With vdW-DF-C09, we obtain for a two-dimensional (2D) nanosheet of TaSSe (space group P6_3mc, #186) (4L) a density of states within about 0.2 eV of the Fermi energy of 0.787 states/eV per atom. Calculations on TaWN2 (space group P-6m2, #187) with r2SCAN+SOC yield a density of states within about 0.2 eV of the Fermi energy of 0.409 states/eV per atom and an average vF of 5.113 10⁵ m/s.